{"compound": "BAl2N3", "space_group": "Cm", "method": "PBE", "average bond length from B to its 4 closest atoms [Å]": 1.661}
{"compound": "Al1 B2 N6 Sc3", "space_group": "#8", "method": "PBEsol", "average bond length from B to its 4 closest atoms [Å]": 2.005}